Computed values

[PET-OMat, harmonic, on a structure that the potential relaxed and DFT didn't] Gd2Ni2O5 (space group R32): lowest zone-center optical phonon frequency (MLIP, imaginary shown as negative) = 30 cm-1, MLIP highest zone-center phonon frequency without the non-analytical correction = 567 cm-1, lowest cell-doubling zone-boundary phonon frequency (MLIP, imaginary modes shown as negative) = 15 cm-1, imaginary soft-mode frequency from an ML potential (most negative value, 0 if none) = 0 cm-1, phonon ω_max (MLIP) = 572 cm-1, average phonon frequency from a machine-learning interatomic potential = 282 cm-1
[PET-OMat, harmonic, on a structure that the potential relaxed and DFT didn't] Nd2Pd3Sb4 (space group P4mm): lowest zone-center optical phonon frequency (MLIP, imaginary shown as negative) = 24 cm-1, MLIP highest zone-center phonon frequency without the non-analytical correction = 207 cm-1, lowest cell-doubling zone-boundary phonon frequency (MLIP, imaginary modes shown as negative) = -31 cm-1, imaginary soft-mode frequency from an ML potential (most negative value, 0 if none) = -31 cm-1, phonon ω_max (MLIP) = 213 cm-1
[PET-MAD, harmonic, on a structure that the potential relaxed and DFT didn't] Nb2MoO6 (space group Pbcn): lowest zone-center optical phonon frequency (MLIP, imaginary shown as negative) = 48 cm-1, MLIP highest zone-center phonon frequency without the non-analytical correction = 767 cm-1, lowest cell-doubling zone-boundary phonon frequency (MLIP, imaginary modes shown as negative) = 26 cm-1, imaginary soft-mode frequency from an ML potential (most negative value, 0 if none) = 0 cm-1, phonon ω_max (MLIP) = 767 cm-1, average phonon frequency from a machine-learning interatomic potential = 340 cm-1
[PET-MAD, harmonic, on a structure that the potential relaxed and DFT didn't] BiCu(CO3)2 (space group P21): lowest zone-center optical phonon frequency (MLIP, imaginary shown as negative) = 50 cm-1, MLIP highest zone-center phonon frequency without the non-analytical correction = 1539 cm-1, lowest cell-doubling zone-boundary phonon frequency (MLIP, imaginary modes shown as negative) = 23 cm-1, imaginary soft-mode frequency from an ML potential (most negative value, 0 if none) = 0 cm-1, phonon ω_max (MLIP) = 1553 cm-1, average phonon frequency from a machine-learning interatomic potential = 528 cm-1
[PET-MAD, harmonic, on a structure that the potential relaxed and DFT didn't] Sc2MoN (space group No. 129): lowest zone-center optical phonon frequency (MLIP, imaginary shown as negative) = 10 cm-1, MLIP highest zone-center phonon frequency without the non-analytical correction = 626 cm-1, lowest cell-doubling zone-boundary phonon frequency (MLIP, imaginary modes shown as negative) = 5 cm-1, imaginary soft-mode frequency from an ML potential (most negative value, 0 if none) = 0 cm-1, phonon ω_max (MLIP) = 641 cm-1, average phonon frequency from a machine-learning interatomic potential = 282 cm-1
[PET-MAD, harmonic, on a structure that the potential relaxed and DFT didn't] BaZnPtTe3 (space group No. 36): lowest zone-center optical phonon frequency (MLIP, imaginary shown as negative) = 29 cm-1, MLIP highest zone-center phonon frequency without the non-analytical correction = 187 cm-1, lowest cell-doubling zone-boundary phonon frequency (MLIP, imaginary modes shown as negative) = 21 cm-1, imaginary soft-mode frequency from an ML potential (most negative value, 0 if none) = 0 cm-1, phonon ω_max (MLIP) = 193 cm-1, average phonon frequency from a machine-learning interatomic potential = 109 cm-1
[PET-MAD, harmonic, on a structure that the potential relaxed and DFT didn't] NiCu2GeP4 (space group No. 1): lowest zone-center optical phonon frequency (MLIP, imaginary shown as negative) = 22 cm-1, MLIP highest zone-center phonon frequency without the non-analytical correction = 469 cm-1, lowest cell-doubling zone-boundary phonon frequency (MLIP, imaginary modes shown as negative) = 11 cm-1, imaginary soft-mode frequency from an ML potential (most negative value, 0 if none) = 0 cm-1, phonon ω_max (MLIP) = 472 cm-1, average phonon frequency from a machine-learning interatomic potential = 233 cm-1
[PET-MAD, harmonic, on a structure that the potential relaxed and DFT didn't] LaZr3N5 (space group No. 63): lowest zone-center optical phonon frequency (MLIP, imaginary shown as negative) = 71 cm-1, MLIP highest zone-center phonon frequency without the non-analytical correction = 712 cm-1, lowest cell-doubling zone-boundary phonon frequency (MLIP, imaginary modes shown as negative) = 44 cm-1, imaginary soft-mode frequency from an ML potential (most negative value, 0 if none) = 0 cm-1, phonon ω_max (MLIP) = 723 cm-1, average phonon frequency from a machine-learning interatomic potential = 331 cm-1
[PET-OMat, harmonic, on a structure that the potential relaxed and DFT didn't] FeZrF7 (space group No. 71): lowest zone-center optical phonon frequency (MLIP, imaginary shown as negative) = 70 cm-1, MLIP highest zone-center phonon frequency without the non-analytical correction = 616 cm-1, lowest cell-doubling zone-boundary phonon frequency (MLIP, imaginary modes shown as negative) = 46 cm-1, imaginary soft-mode frequency from an ML potential (most negative value, 0 if none) = 0 cm-1, phonon ω_max (MLIP) = 639 cm-1, average phonon frequency from a machine-learning interatomic potential = 286 cm-1
[PET-MAD, harmonic, on a structure that the potential relaxed and DFT didn't] La2Mg3N4 (space group No. 11): lowest zone-center optical phonon frequency (MLIP, imaginary shown as negative) = -123 cm-1, MLIP highest zone-center phonon frequency without the non-analytical correction = 565 cm-1, lowest cell-doubling zone-boundary phonon frequency (MLIP, imaginary modes shown as negative) = -132 cm-1, imaginary soft-mode frequency from an ML potential (most negative value, 0 if none) = -132 cm-1, phonon ω_max (MLIP) = 639 cm-1
[PET-MAD, harmonic, on a structure that the potential relaxed and DFT didn't] YBiO (space group No. 129): lowest zone-center optical phonon frequency (MLIP, imaginary shown as negative) = 31 cm-1, MLIP highest zone-center phonon frequency without the non-analytical correction = 430 cm-1, lowest cell-doubling zone-boundary phonon frequency (MLIP, imaginary modes shown as negative) = 17 cm-1, imaginary soft-mode frequency from an ML potential (most negative value, 0 if none) = 0 cm-1, phonon ω_max (MLIP) = 514 cm-1, average phonon frequency from a machine-learning interatomic potential = 201 cm-1
[PET-OMat, harmonic, on a structure that the potential relaxed and DFT didn't] Sr3Tm2Si5 (space group P21/m): lowest zone-center optical phonon frequency (MLIP, imaginary shown as negative) = -10 cm-1, MLIP highest zone-center phonon frequency without the non-analytical correction = 387 cm-1, lowest cell-doubling zone-boundary phonon frequency (MLIP, imaginary modes shown as negative) = -10 cm-1, phonon ω_max (MLIP) = 387 cm-1